DFT results

r2SCAN+rVV10 predicts that the reaction Ge-Ge + H2O → Ge-OH + H-Ge of one molecule with one Ge-Ge bond in glassy GeSe (final state, representative 2.56 Å Ge–Ge bond, attacked Ge with 1 Se + 2 Ge neighbours, leaving Ge with 1 Se + 3 Ge neighbours at 98°, 128°, 132° to the bond) (remark: a learned potential made the glass; the attacked bond doesn't fully break) has a net Bader charge of the germanium atom under attack of 0.86 e, a QTAIM charge of the leaving Ge atom of 0.56 e, an AIM charge on the oxygen atom from the reactant molecule of -1.26 e and a Bader charge q(H) of the transferred atom of -0.31 e.